Computed values

| crystal | case | method | r(N–O) of the scissile bond [Å] | Mayer bond order of the N–O bond broken in the reaction | separation of the rhodium and oxygen atoms between which the reaction forms a bond [Å] | Mayer bond index of the Rh-O bond that the reaction creates |
|---|---|---|---|---|---|---|
| product complex of the gas-phase oxygen transfer Rh(MeCp) + N2O → RhO(MeCp) + N2 | triplet state | ωB97X-D3(BJ) | 3.65 | 0.00 | 1.79 | 1.30 |